Calculated properties

Compound, Space group, System, Functional, Remark, Result
TiSi2 (titanium disilicide), Fddd, "P at a vacancy trap on the Si sublattice, P next to 5 Ti and 9 Si", RPBE on rescaled r2SCAN geometries, "not checked against measurements; a lower, broken-up form of the interstitial isn't counted", "binding energy E_b between the vacancy and the P interstitial (zero-point vibrations omitted, positive if binding is favourable) 5.03 eV; vacancy trap binding energy for the phosphorus interstitial (attraction positive, r2SCAN ZPVE included) 5.03 eV"
NiAl (nickel monoaluminide), Pm-3m, "P at a vacancy trap on the Al sublattice, P next to 8 Ni and 6 Al", r2SCAN+rVV10 on rescaled r2SCAN geometries, "not checked against measurements; the lone vacancy reconstructs, with one Ni atom moved from its own site to a site of Al", "binding energy E_b between the vacancy and the P interstitial (zero-point vibrations omitted, positive if binding is favourable) 5.55 eV; vacancy trap binding energy for the phosphorus interstitial (attraction positive, r2SCAN ZPVE included) 5.58 eV"
W (wolfram), Im-3m, "P–vacancy complex, P next to 14 W", PBEsol on rescaled r2SCAN geometries, not checked against measurements, "binding energy E_b between the vacancy and the P interstitial (zero-point vibrations omitted, positive if binding is favourable) 7.98 eV; vacancy trap binding energy for the phosphorus interstitial (attraction positive, r2SCAN ZPVE included) 8.05 eV"
Ru (ruthenium metal), P6_3/mmc, "P–vacancy complex, P next to 12 Ru", PBEsol on rescaled r2SCAN geometries, "not checked against measurements; the small cell strains the interstitial, raising its energy", "binding energy E_b between the vacancy and the P interstitial (zero-point vibrations omitted, positive if binding is favourable) 6.39 eV; vacancy trap binding energy for the phosphorus interstitial (attraction positive, r2SCAN ZPVE included) 6.46 eV"
TiAl (titanium monoaluminide), P4/mmm, "P at a vacancy trap on the Ti sublattice, P next to 7 Ti and 5 Al, one Al atom moved from its own site to a site of Ti", PBEsol on rescaled r2SCAN geometries, "not checked against measurements; run without spin, though r2SCAN would give the crystal moments", "binding energy E_b between the vacancy and the P interstitial (zero-point vibrations omitted, positive if binding is favourable) 3.31 eV; vacancy trap binding energy for the phosphorus interstitial (attraction positive, r2SCAN ZPVE included) 3.36 eV"
IrAl intermetallic, Pm-3m, "P at a vacancy trap on the Al sublattice, P next to 8 Ir and 6 Al", r2SCAN, "not checked against measurements; the real crystal is probably full of vacancies, unlike this ideal one; the small cell strains the interstitial, raising its energy", "binding energy E_b between the vacancy and the P interstitial (zero-point vibrations omitted, positive if binding is favourable) 4.43 eV; E_bind(P_i–vacancy) incl. ZPE (attraction positive) 4.49 eV"